Calculated properties

With SCAN, we obtain for AuIn4 in Ccce (-1% biaxial strain in the (010) plane) a D(E) averaged from about 0.2 eV below to about 0.2 eV above E$_F$ of 0.376 states/eV per atom.